Computed values

- amorphous InGaZnO4 (cooled at 270 K/ps), Ga atom (bonded to 4 O; 3.41 Å from the defect) at interstitial H (charge -1; as a hydroxyl; nearest metals Zn at 2.5 Å, Ga at 2.8 Å, In at 2.9 Å, Zn at 3.0 Å and Ga at 3.1 Å): r2SCAN (remark: such values missed their lab check; a learned potential made the glass; metals trap two of the electrons, and in HSE06 such forms are almost never as stable as charge +1; includes a lasting rearrangement of the glass) quadrupole coupling C_Q of ⁷¹Ga 27.6 MHz, field-gradient asymmetry η 0.69